Q: What does GGA-PBEsol give for trigonal Cu2Al3 (P-3m1) (+1.6% biaxial strain in the (10-10) plane)?
A: The near-Fermi-level density of states (DOS, window half-width ≈ 0.2 eV) is 0.280 states/eV per atom, the E_strained − E_unstrained is 4.274 meV atom⁻¹ and the average in-plane stress (tensile positive) is 3.010 GPa.